DFT results

Q: What does derived from HSE06, and from the study of doping limits (r2SCAN+rVV10, against HSE06's band edges) give for cubic Cu3TaTe4 (P-43m)?
A: The span between the two doping limits is 1.77 eV.

Q: What does derived from HSE06, and from the study of doping limits (r2SCAN, against HSE06's band edges) give for triclinic Ca3Ga3N5 (P-1)?
A: The span between the two doping limits is 1.82 eV.

Q: What does derived from HSE06, and from the study of doping limits (r2SCAN, against HSE06's band edges) give for orthorhombic BaSiN2 (Cmce)?
A: The span between the two doping limits is 3.38 eV.

Q: What does derived from HSE06, and from the study of doping limits (r2SCAN, against HSE06's band edges) give for Ti2SnO6 (P-31m)?
A: The span between the two doping limits is 2.22 eV.

Q: What does derived from HSE06, and from the study of doping limits (r2SCAN+rVV10, against HSE06's band edges) give for CdZnGe2Sb4 (I-4)?
A: The span between the two doping limits is 0.71 eV.

Q: What does derived from HSE06, and from the study of doping limits (r2SCAN+rVV10, against HSE06's band edges) give for tetragonal CdZnGe2As4 (I-4)?
A: The span between the two doping limits is 1.05 eV.

Q: What does derived from HSE06, and from the study of doping limits (r2SCAN, against HSE06's band edges) give for hexagonal InAlSe3 (P61)?
A: The span between the two doping limits is 2.01 eV.

Q: What does derived from HSE06, and from the study of doping limits (r2SCAN, against HSE06's band edges) give for tetragonal Cu2MgSnTe4 (I-4)?
A: The span between the two doping limits is 0.36 eV.

Q: What does derived from HSE06, and from the study of doping limits (r2SCAN+rVV10, against HSE06's band edges) give for tetragonal Mg2TeSe (I-42d)?
A: The span between the two doping limits is 3.27 eV.

Q: What does derived from HSE06, and from the study of doping limits (r2SCAN, against HSE06's band edges) give for chalcopyrite CdSnP2?
A: The span between the two doping limits is 1.40 eV.

Q: What does derived from HSE06, and from the study of doping limits (r2SCAN+rVV10, against HSE06's band edges) give for orthorhombic Mg2GeSe4 (Pnma)?
A: The span between the two doping limits is 1.93 eV.

Q: What does derived from HSE06, and from the study of doping limits (r2SCAN+rVV10, against HSE06's band edges) give for Sr4Se3S (R-3m)?
A: The span between the two doping limits is 5.02 eV.